Simulation summary

Compound & Symmetry & System & Theory & Remark & Dissociation barrier of adsorbed H$_{2}$O (MLIP, on MLIP-relaxed structures) [eV] & Energy of the H$_{2}$O dissociation transition state, optimised and evaluated with a machine-learned interatomic potential [eV] & MLIP energy of adjacent coadsorbed H$_{2}$O fragments (MLIP-relaxed structures) [eV] \\
\hline
HfAu$_{9}$ & No. 12 & (113) face & PET-MAD, on structures that it relaxed and DFT didn't & on (113), O next to Hf, H to Au and Hf & 0.54 & -0.74 & -1.74 \\
Fe$_{3}$NiP$_{2}$ & No. 26 & (010) face & PET-MAD, on structures that it relaxed and DFT didn't & on (010), next to Fe and Ni & 0.56 & -0.20 & -1.14 \\